AlZr3N (space group Cmcm), +3% uniaxial strain along [010] by r²SCAN => volume 17.8 Å³ per atom
Nb2ScO6 (space group P21/c) by MACE-MPA-0 (machine-learned potential) => bulk modulus 153 GPa
Ti2VSi3C6 (space group P3m1), -2% uniaxial strain along [11-20] by HSE => theoretical band gap 0.00 eV
ordered Sn0.1Ge0.1Si0.8 (space group Imm2), +1% uniaxial strain along [001] by HSE => theoretical band gap 0.85 eV
RuScCa2O6 (space group C2/m) by SevenNet-0 (machine-learned potential) => formation energy -2.49 eV per atom
ZnMg2BN3 (space group I4/mmm) by r²SCAN => volume 10.5 Å³ per atom
Cr2W4NbZrN4 (space group I4mm), -1.2% uniaxial strain along [001] by OFR2 => density of states within about 0.4 eV of the Fermi level 0.356 states/eV per atom
ReMgF6 (space group R-3), at 10 GPa by r²SCAN (remark: doubtful: two programs disagree under PBEsol) => largest spin moment on one atom 2.583 μB
BaTaP2 (space group R-3m) by GGA-PBEsol => elastic Debye temperature 319.1 K
Cu9MnNb2 (space group P4/mmm), on the lattice of Nb2MnPt9 by PBEsol+DMFT => largest lasting moment of a d shell in the paramagnet 3.724 μB, largest instantaneous moment of a d shell 3.794 μB
HgZn4S2Se3 (space group R3m) by GGA-PBEsol => electron effective mass 0.08 electron masses
SnIn2La6Ge (space group F222) by GGA-PBEsol => formation energy -0.57 eV per atom
MnC18N5H16O4 (space group P-1) by r²SCAN+rVV10 => electron effective mass 2.67 electron masses
C5H5N3Te (space group P-1) by r²SCAN+D3(BJ) => theoretical smallest direct gap 1.379 eV
fluorite calcium fluoride, -3% biaxial strain in the (110) plane by HSE (remark: doubtful) => energy relative to the unstrained cell 12.04 meV/atom
CuInCl4 (space group C2/m) by optB88-vdW => lowest optical phonon at the zone centre (negative if imaginary) 10.84 cm⁻¹
Ga3Au4Sb3 (space group P3m1) by GGA-PBEsol => bulk modulus 91 GPa
AlGaSe3 (space group Cmc21), +2% uniaxial strain along [001], other dimensions held by r²SCAN+D3(BJ) => mean distance to the nearest neighbour 2.420 Å, shortest distance from Se to its first shell of neighbours 2.380 Å, longest distance from Se to its first shell of neighbours 2.740 Å
triclinic rubrene (C42H28) by DFT-LDA (remark: doubtful) => hole mass (harmonic mean over directions) 2.779 m_e
Al4PAsBiSb (space group Pm) by GGA-PBEsol => volume 25.9 Å³ per atom
MoTaS2Se2 (space group R3m) by rev-vdW-DF2 => formation energy -0.94 eV per atom
InVSbF6 (space group P3), spins up-up-down by MS1 => largest spin moment on one atom 2.664 μB, energy relative to the parallel start -0.303 meV per V atom
GaU (space group Cmmm), started as Cmcm by r²SCAN (remark: doubtful) => density of states within about 0.4 eV of the Fermi level 1.241 states/eV per atom, largest spin moment on one atom 2.459 μB, energy relative to the Cmmm structure 1.39 meV/atom
V5PtC2 (space group Immm) by HSE => theoretical band gap 0.00 eV